Simulation summary

| Crystal | Space group | Case | Method | Remark | Result |
|---|---|---|---|---|---|
| Fe₂Pd₅Pt₂ | C2/m | spins ferromagnetic | OFR2 | - | density of states within about 0.4 eV of the Fermi level 0.895 states/eV per atom; spin polarisation near the Fermi level -17.56 %; largest spin moment on one atom 3.232 μB |
| Mg7S2Se2Te3 | R3m | - | HSE | - | theoretical smallest direct gap 2.354 eV |
| AlNbW₆ | R3̄m | - | r2SCAN+SOC | - | density of states within about 0.2 eV of the Fermi level 0.518 states/eV per atom |
| Ir₂PtSi₂ | P3̄m1 | - | HSE | without LO-TO splitting | highest zone-center phonon 376 cm⁻¹ |
| Nb2MoIr3Co6 | Pmmm | - | r²SCAN | doubtful: the cells may be in different spin or electronic states, so their differences needn't come from the stated change | magnetic moment 0.28 μB per atom |
| AsC₄Cr₆P₃Ti₂ | Cm | - | HSE12s | - | magnetic moment 0.98 μB per atom |
| CI₂Sc₂ | P3̄m1 | -0.5% biaxial strain in the (0001) plane | r2SCAN+D3(BJ) | - | theoretical smallest direct gap 1.389 eV |
| Al₃GaIn₃P₇ | R3m | +2% biaxial strain in the (0001) plane | AM05 | - | theoretical band gap 1.03 eV |
| NiSi₂TiY₂ | P4̄m2 | - | RPA@PBEsol | doubtful: it includes the strain energy of another functional's geometry | formation energy -0.72 eV per atom |
| FrLi₃S₂ | P3̄m1 | - | vdW-DF2 | - | lowest optical phonon at the zone centre (negative if imaginary) -36.69 cm⁻¹ |
| Co2ZrSi2 | I4/mmm | - | PET-OMat-S (machine-learned potential) | - | bulk modulus 174 GPa |
| Al₅CoRh₄ | P4/mmm | - | r²SCAN | - | volume 12.9 Å³ per atom |